First-principles data

PBEsol ΔSCF on r2SCAN geometries predicts that the (B_Ga + Cu_Ga) complex in GaAs (gallium arsenide) (charge 0, atom: As with 1 B at 2.13 Å, 1 Cu at 2.40 Å and 2 Ga at 2.48 to 2.52 Å, 2.1 Å from the defect) (remark: such values missed their lab check; the ground state's spin is unsure; one k-point can split like atoms by about 0.3 eV; less sure, as charge may have moved towards the hole) has an As 3d core-level shift relative to the perfect crystal of -0.22 eV. HSE06 ΔSCF on r2SCAN geometries gives the (As_Te + Cl_Te) complex in CdTe (cadmium telluride) (charge 0, atom: As with 4 Cd at 2.54 to 2.60 Å, part of the defect) (remark: such values missed their lab check) an As 3d XPS chemical shift vs. As on the Te site (q = -1) of 0.37 eV.